First-principles data

AlN was studied in rev-vdW-DF2 (remark: on a k-mesh that can miss the band edges), where its calculated band gap equals 4.19 eV. Experimentally, AlN (P63mc) has a band gap of 6.2 eV (wurtzite, 300 K, direct).

gaseous Os(OH)4⁻ (quartet, anion of: tetrahydroxoosmium) was studied in ωB97M-V//ωB97X-D3(BJ) (remark: the doublet is spin-contaminated, so the true gap may differ much), where its doublet–quartet electronic energy gap (E_D − E_Q) equals 0.52 eV.

Substitutional Sb in C in Fd3̄m (spin state with total moment 0 μB for defect charge +1 and 1 μB for defect charge 0) was studied in HSE06 hybrid DFT (remark: from an extrapolated curve; such barriers missed their lab check, and real ones can be far lower), where its classical electron-capture energy barrier from the crossing of the configuration-coordinate curves, initial charge +1 equals 0.05 eV.

a rutile TiO₂ supercell (16 formula units) containing 1 oxygen vacancy and 2 Al substituting for Ti (lowest arrangement found, (001) film at 0% biaxial strain, space group Fmm2, the ideal rutile cell's axes a ≤ b) was studied in DFT-LDA (remark: the same calculation in r2SCAN+rVV10 missed its lab check; functionals disagree on whether it's polar; the cell is polar, so this may be a frozen ferroelectric's response; r2SCAN+rVV10 missed a lab check of how strain shifts anatase's soft mode; undoped rutile TiO2 comes out much too soft), where its wavenumber of the soft transverse optical phonon polarised along a equals 84 cm^-1, its b-axis soft-mode frequency equals 84 cm^-1, its soft-mode frequency (E ∥ c) equals 56 cm^-1, its soft-mode fraction of the ionic dielectric constant along a equals 0.38, its soft-mode fraction of the ionic dielectric constant along b equals 0.38 and its soft-mode fraction of the ionic dielectric constant along c equals 0.72.

Within rev-vdW-DF2, the reaction CHNH* → HCN* + H* on Al/Rh-terminated RhAl(110) (remark: this method missed its lab check; further bonds break past the saddle) is found to have an activation energy from the adsorbed reactant of 1.53 eV.

Within a mean-field microkinetic model on rev-vdW-DF2 (worse than guessing on published processes), thermal ALD of CoAl on Al/Co-terminated CoAl(110) from CoCp(CO)2, then Al(CH3)3 (doses: 10 Pa for 2 s then 100 Pa for 10 s, with 5 s purges) (remark: this model missed its lab check; the model has no sink for the precursor's carbon, so any that stays limits growth; no growth of CoAl, with solid C favoured; that may be false, as this functional puts deposition too far uphill) is found to have a net GPC (Al, 100 °C) of 0.00 atoms/nm², a net GPC (Co, 100 °C) of 0.00 atoms/nm², a net GPC (Al, 200 °C) of 0.00 atoms/nm², a net GPC (Co, 200 °C) of 0.00 atoms/nm², a net GPC (Al, 300 °C) of 0.00 atoms/nm² and a net GPC (Co, 300 °C) of 0.00 atoms/nm².

S-substituted Al₃Ta(110) (Al-terminated, one Al → S, site depth 1.1 Å) (S displaced from the lattice site after relaxation) was studied in BEEF-vdW on rescaled rev-vdW-DF2 geometries (remark: the same calculation in rev-vdW-DF2 missed its lab check on pure metals), where its formation energy of substitutional S on the Al site relative to H₂S(g) − H₂(g) and Al(s) equals 0.75 eV and its E_seg (vs. equivalent site 4.0 Å deep, negative when this site is preferred) equals -0.87 eV.

Within transition-state theory on optB88-vdW//r2SCAN+rVV10, the reaction O-H* + Hf(NMe2)4 → O-Hf(NMe2)3* + HNMe2 (Hf(NMe2)4 = tetrakis(dimethylamido)hafnium) at a full inhibitor layer of (dimethylamino)trimethylsilane (bound by SiMe3(NMe2) + H* → SiC3H9* + C2H7N; 0.7 per nm²) on methylated amorphous SiO₂ with 2.8 × 10¹⁴ Si-CH₃/cm² and 1.4 × 10¹⁴ OH/cm² (SiOCH model) (supercell area 1.45 nm², p_gas = 10 Pa) (remark: not checked against measurements; from a constrained structure, not a true saddle; one patch of a glass that a learned potential made; the slab may have a lower form; the top may be a constrained point on the way into the layer; with estimated vibrations) is found to have a log10 of the net rate per site in s⁻¹ at 150 °C, ignoring competing reactions of 0.5, a log10 of the net rate per site in s⁻¹ at 250 °C, ignoring competing reactions of -0.7 and a log10 of the net rate per site in s⁻¹ at 350 °C, ignoring competing reactions of -1.4.

Within r2SCAN+rVV10, one NH3 molecule in amorphous Si₄O₅N₂ network (solute at rest in its lowest-energy site in one amorphous cell, centred 2.43 Å from the nearest atom of the solute-free host, minimum solute–host separation r(N–Si) = 1.84 Å) (remark: a learned potential made the glass; bonds of the glass change) is found to have a net Bader charge on the molecule of 0.04 e, a length of the molecule's longest bond of 1.033 Å, a Δr_max of the host atoms of 0.68 Å and a strain energy E_strain of the host glass of 1.31 eV.

di-sec-butylamine adsorbed on hydroxylated α-Al2O3(0001), with 15.3 bridging OH per nm² (associative (non-dissociative) adsorption at 0.73 nm⁻²) was studied in ωB97M-V//r2SCAN+rVV10 (remark: not checked against measurements), where its energy of adsorption, negative when adsorption is favorable equals -1.01 eV.

an unsupported (1̄11) nanosheet comprising 2 cationic layers of m-ZrO₂ (P21/c) (H₂O coverage of 4 per 44 Å² on each side) was studied in PBEsol on r2SCAN+rVV10 geometries (remark: not checked against measurements), where its E − E_ref (ref.: bulk monoclinic P21/c with isolated H₂O at 0 K) equals -340.5 meV per cation.

Within r2SCAN meta-GGA, the I1 stacking fault on (0001) in BeO in P63mc (remark: not checked against measurements) is found to have a fault energy per unit area of 36.5 mJ/m² and an unrelaxed fault energy of 37.3 mJ/m².

Within r2SCAN+rVV10, zinc blende AlN with Sb on 16.7% of the cation sites (stress-free, one quasi-random Al40Sb8N48 cell) is found to have a mean net Bader charge of Al of 2.49 e, a mean net Bader charge of Sb of 1.46 e and a mean net Bader charge of N of -2.31 e.

Within RPBE + a wind-force scattering model, the exchange of a host Si atom with a neighboring Si vacancy in RhSi in Pnma (d = 3.09 Å, Δ(x, y, z) = (0, -1, 0) in fractional coordinates) (remark: the same calculation in r2SCAN missed its lab check; may be far off, as the crystal has few carriers; its sign is often wrong in transition metals; the jump passes through an intermediate minimum) is found to have an electromigration wind-force coefficient K, Z*_wind × ρ, with j parallel to the jump vector (negative = force in the direction of electron flow) of 93 μΩ-cm.

Ta single atom on a free-standing 1H-MoSe₂ monolayer with a single O-for-Se substitution in the top Se layer (initial adsorption site, atom arriving from below) was studied in r2SCAN+rVV10 (remark: the atom pulls one of the sheet's from its place), where its Bader charge of Ta equals 1.30 e, its local magnetic moment on the Ta atom from Hirshfeld partitioning equals 0.23 Bohr magnetons, its total spin moment of the cell equals 1 Bohr magnetons, its distance of closest approach between Ta and Se atoms equals 2.32 Å and its distance of closest approach between Ta and Mo atoms equals 2.65 Å.

Within r2SCAN-D4//ωB97X-D3(BJ), the gas-phase dissociative ionization e⁻ + SnH2Me → SnHMe⁺ (rearranged) + H + 2 e⁻ (remark: not checked against measurements) is found to have a 0 K thermochemical threshold energy of 9.33 eV.